First-principles data

Q: What does r²SCAN give for the (10-10) surface of Hf2CO [R-3m] (3.7 Å film) (remark: doubtful: it includes the strain energy of another functional's geometry)?
A: The specific surface energy is 2.46 J m⁻².

Task: estimate the GGA-PBEsol result for the (110) surface of AuIn [P4/mmm] (13.0 Å film) (remark: doubtful).
Answer: near-Fermi-level density of states (DOS, window half-width ≈ 0.2 eV) 0.300 states/eV per atom

Task: estimate the RPBE result for MoTiN2 [P-6m2].
Answer: V/N 11.7 Å^3/atom

Task: estimate the GGA-PBEsol result for BaSrMn2O6 [P63/mmc] (remark: not the ground state).
Answer: highest spin moment of any atom 2.381 Bohr magnetons

Q: What does WC give for the (110) surface of tetragonal WSi2 [I4/mmm] (11.3 Å film)?
A: The near-Fermi-level density of states (DOS, window half-width ≈ 0.2 eV) is 0.470 states/eV per atom.

Q: What does GGA-PBE give for copper-site zinc (Zn_Cu) in beta-AlCuO2 (Zn doping level: 25%)?
A: The theoretical E_LUMO − E_HOMO is 0.000 eV.

Q: What does HSE06@PBE give for the (001) surface of MgF2 [Pa-3] (7.4 Å film)?
A: The theoretical smallest valence-to-conduction band gap at the same k-point is 7.835 eV.
Measurements on bulk MgF2 (P42/mnm) find a band gap of 12.2 eV.

Task: estimate the r2SCAN+D3(BJ) result for a neutral sulfur monovacancy (V_S) (site 1 of 4) in TiHf3S8 [P2/m] (24-atom cell, μi = μi(pure element)) (remark: doubtful).
Answer: ΔEf 3.85 eV